[PBEsol] hexagonal Ca9TeSe2C9 (space group No. 189) (remark: doubtful): effective mass of electrons = 1.19 m_e
[r2SCAN] tetragonal cesium rhodium arsenide (CsRh2As2) (space group No. 139): V/N = 24.0 Å^3/atom
[PBEsol] Pd3CuAgSb (space group Pm): V/N = 15.4 Å^3/atom
[PBEsol] tetragonal Fe-Ir compound Fe7Ir (space group No. 139): calculated bandgap = 0.00 eV